Simulation summary

Q: What does rev-vdW-DF2 give for c-C(CH$_3$)CH$_2$CH$_2$CH$_2$CH$_2$/Ir(111)?
A: The d$_{min}$(C–Ir), adsorbate C to surface Ir is 2.19 Å and the longest carbon-carbon bond length in the adsorbate is 1.54 Å.